DFT results

MnFeCo₂ [Fm3̄m, cubic] by r2SCAN, from the optical spectrum => intraband plasma energy ħω_p 3.36 eV
Mo₁₂NiSi₃ [Pmmm, orthorhombic] by r2SCAN+rVV10, from the optical spectrum => intraband plasma energy ħω_p 3.76 eV
rock salt erbium arsenide by r2SCAN, from the optical spectrum => intraband plasma energy ħω_p 2.03 eV
TaNi₆In [P4/mmm, tetragonal] by r2SCAN, from the optical spectrum => intraband plasma energy ħω_p 2.37 eV
Sc4Se3S2 [C2/m], wavelength: 555, thickness: 200 by PBEsol, from the optical spectrum => intraband plasma energy ħω_p 3.49 eV
AgMg3Se4 [Pm-3m] by r2SCAN+rVV10, from the optical spectrum => intraband plasma energy ħω_p 3.29 eV
SmPtGe₂ [Immm, orthorhombic] by r2SCAN, from the optical spectrum => intraband plasma energy ħω_p 3.48 eV
Sc₃ZrO [P4/mmm, tetragonal] by r2SCAN, from the optical spectrum => intraband plasma energy ħω_p 2.37 eV
Pa2Os [I4/mcm] by r2SCAN+rVV10, from the optical spectrum => intraband plasma energy ħω_p 4.45 eV
ordered Mg₁.₅Zn₀.₅Ag₃ [P2₁/m, monoclinic] by r2SCAN, from the optical spectrum => intraband plasma energy ħω_p 7.07 eV
CrB-type scandium monosilicide by r2SCAN, from the optical spectrum => intraband plasma energy ħω_p 4.00 eV
BaMg4Ag [Pmma] by r2SCAN, from the optical spectrum => intraband plasma energy ħω_p 3.98 eV
B2 nickel monoaluminide [Pm3̄m, cubic], wavelength: 555, thickness: 200 by PBEsol, from the optical spectrum => intraband plasma energy ħω_p 7.23 eV
Ba3Pd2Au3 [Cmcm] by r2SCAN, from the optical spectrum => intraband plasma energy ħω_p 2.46 eV
calcium ruthenium trioxide (CaRuO₃) [Pnma, orthorhombic], wavelength: 633, thickness: 10 by r2SCAN, from the optical spectrum => intraband plasma energy ħω_p 2.51 eV
Y₄Bi₃Te [I4/mmm, tetragonal], wavelength: 555, thickness: 200 by PBEsol, from the optical spectrum => intraband plasma energy ħω_p 3.36 eV
NiGeSb [P2₁/c, monoclinic] by r2SCAN+rVV10, from the optical spectrum => intraband plasma energy ħω_p 2.45 eV
SrPt₆P₂ [Pa3̄, cubic], wavelength: 394, thickness: 10 by r2SCAN, from the optical spectrum => intraband plasma energy ħω_p 1.94 eV
Sc₃Ni₄Ge₄ [Immm, orthorhombic] by r2SCAN, from the optical spectrum => intraband plasma energy ħω_p 2.69 eV
Zr₄GeC₃ [P6₃/mmc, hexagonal] by r2SCAN, from the optical spectrum => intraband plasma energy ħω_p 4.21 eV
β1-trinickel silicide by r2SCAN, from the optical spectrum => intraband plasma energy ħω_p 1.99 eV
SrY₈Co₄ [I4/m, tetragonal] by r2SCAN, from the optical spectrum => intraband plasma energy ħω_p 2.03 eV
Hf3Nb2Ga3 [P63/mcm] by r2SCAN, from the optical spectrum => intraband plasma energy ħω_p 2.51 eV
Ga₃Te₄ [P4̄3m, cubic] by r2SCAN+rVV10, from the optical spectrum => intraband plasma energy ħω_p 3.54 eV